Computed values

1. amorphous InGaZnO4 of low density (4.75 g/cm³), O atom (bonded to 1 Ga and 2 Zn at 1.80 to 1.97 Å), defect-free, quenched sample 1: LAK on r²SCAN geometries (remark: such values missed their lab check; a learned potential made the glass) electric quadrupole coupling constant C_Q of the O-17 nucleus -4.94 MHz